Computed values

compound & symmetry & system & theory & remark & result \\
\hline
AgSbBr$_{4}$ & - & isolated sheet & PBEsol & doubtful & hole mass (harmonic mean over directions) 0.995 m_e \\
tetragonal SiGa & I$\bar{4}$m2, No. 119 & - & AM05 & - & density of states within about 0.2 eV of the Fermi level 0.415 states/eV per atom; mean Fermi velocity 11.94 10⁵ m/s \\
Ru2PtNi & Pmmm & - & revTPSS & doubtful: it includes the strain energy of another functional's geometry & energy of formation 0.12 eV per atom \\
KTi2TaO6 & P4mm & at 15 GPa & AM05 & not the ground state & calculated band gap 0.00 eV \\